{"formula": "OsGaOCl4", "sg": "C2/m", "xc": "r²SCAN+rVV10", "mean bond length between the Ga site and its 8 nearest neighbours [Å]": 2.959}